First-principles data

Compound, System, Method, Remark, Molecular adsorption energy (negative if bound) [eV]
amorphous SiO2 surface with an OH density of 4.1 nm⁻², "GaCl3 adsorbed on a full inhibitor layer of (dimethylamino)trimethylsilane (bound by SiMe3(NMe2) + H* → SiC3H9* + C2H7N; 2.8 per nm²), 1.45 nm² of surface per supercell", optB88-vdW//r2SCAN+rVV10, not checked against measurements; one patch of a glass that a learned potential made; the slab has a lower form, -0.73
"Si0.5Ge0.5(100) with OH on each dimer's Si and H on its Ge, on alternate sides of the row", "RuO4 adsorbed, 1.22 nm² of surface per supercell", optB88-vdW//r2SCAN+rVV10, "not checked against measurements; a lower, reacted state exists; an electron probably moves on adsorption; one random arrangement of the alloy", -0.91
pristine W(110), "methoxo(methyl)bis(methylcyclopentadienyl)hafnium adsorbed on a full inhibitor layer of aniline (bound by aniline → C6H6N* + ½ H2; 2.7 per nm²), 1.48 nm² of surface per supercell", optB88-vdW//r2SCAN+rVV10, not checked against measurements, -1.18
"amorphous Si2N2O surface terminated with 1.7 NH2, 3.4 OH and 3.4 NH groups per nm²", "tetrakis(dimethylamido)hafnium adsorbed on a full inhibitor layer of (dimethylamino)trimethylsilane (bound by SiMe3(NMe2) + H* → SiC3H9* + C2H7N; 2.5 per nm²), less one molecule per cell,, 1.18 nm² of surface per supercell", HSE06-D3(BJ)//r2SCAN+rVV10, not checked against measurements; one patch of a glass that a learned potential made; the slab has a lower form, -0.92
bare a-HfO2, "bis(ethylbenzene)molybdenum adsorbed, 1.19 nm² of surface per supercell", r2SCAN+rVV10, crowded by its periodic images; one patch of a glass that a learned potential made, -1.61
clean TiN(100), "(cyclopentadienyl)indium adsorbed on a full inhibitor layer of aniline (bound by aniline → C6H6N* + ½ H2; 4.5 per nm²), 1.78 nm² of surface per supercell", optB88-vdW//r2SCAN+rVV10, not checked against measurements; its electronic state is in doubt, -0.38
clean distorted cubic-phase TaN(100), "HfCl4 adsorbed on a full inhibitor layer of (dimethylamino)trimethylsilane (bound by SiMe3(NMe2) → SiC5H14N* + ½ H2; 1.9 per nm²), 1.54 nm² of surface per supercell", r2SCAN+rVV10, not checked against measurements; its electronic state is in doubt; the ideal slab's distortion is peculiar to this cell, -2.78
"Cu2O(100) with a bridging-OH density of 5.6 nm⁻² (copper native-oxide model), holding the O-MoO2Br* left when MoO2Br2 reacts with O-H* and releases HBr", "H2 adsorbed, 1.43 nm² of surface per supercell", r2SCAN+rVV10, not checked against measurements, -0.10
amorphous Si3N4 with 4.3 NH2 and 4.3 NH per nm², "Si(NCO)4 adsorbed, 1.16 nm² cell", optB88-vdW//r2SCAN+rVV10, not checked against measurements; one patch of a glass that a learned potential made; the slab has a lower form, -1.07
bare Ru(0001), "bis(cyclopentadienyl)dimethylhafnium adsorbed on a full inhibitor layer of bis(dimethylamino)dimethylsilane (bound by SiMe2(NMe2)2 → SiC6H17N2* + ½ H2; 1.9 per nm²), less one molecule per cell,, 1.57 nm² cell", optB88-vdW//r2SCAN+rVV10, not checked against measurements, -1.22
amorphous Al2O3 surface with an OH density of 7.2 nm⁻², "WOCl4 adsorbed on a full inhibitor layer of aniline (bound by aniline + OH* → C6H6N* + H2O; 4.5 per nm²), less one molecule per cell,, 1.11 nm² of surface per supercell", rev-vdW-DF2//r2SCAN+rVV10, not checked against measurements; one patch of a glass that a learned potential made; the slab has a lower form, -0.59
molybdenum (110) surface with an ordered (2×1) oxygen adlayer in three-fold hollows at half-monolayer coverage, "(cyclopentadienyl)tris(dimethylamido)hafnium adsorbed, 1.12 nm² of surface per supercell", RPBE//r2SCAN+rVV10, not checked against measurements; crowded by its periodic images, 1.95
bare Cu(111), "HfCl4 adsorbed on a full inhibitor layer of butylsilane (bound by SiH3(nBu) → SiC4H11* + ½ H2; 6.1 per nm²), 1.48 nm² cell", rev-vdW-DF2//r2SCAN+rVV10, not checked against measurements, -0.30
bare Pt(111), "MoCl5 adsorbed on a full inhibitor layer of pyridine (bound by pyridine → C5H4N* + ½ H2; 4.2 per nm²), 1.67 nm² cell", rev-vdW-DF2//r2SCAN+rVV10, "not checked against measurements; the adsorbed precursor is ionized, so this holds only at about one per cell", -1.85
"native oxide of Co metal (wurtzite CoO(0001) model, 5.7 bridging OH groups per nm²)", "H2 adsorbed on a full inhibitor layer of 3-hexyne (bound by hexyne + H* → C6H11*; 2.8 per nm²), 1.40 nm² of surface per supercell", r2SCAN+rVV10, this method missed its lab check on layers' densities and losses, -0.04
"ZnO(0001) (wurtzite, hydroxylated, bridging OH 5.6/nm²)", "HfCl4 adsorbed on a full inhibitor layer of butanethiol (bound by BuSH + OH* → C4H9S* + H2O; 5.5 per nm²), 1.44 nm² of surface per supercell", HSE06-D3(BJ)//r2SCAN+rVV10, not checked against measurements; the polar slab has an unscreened field, -0.40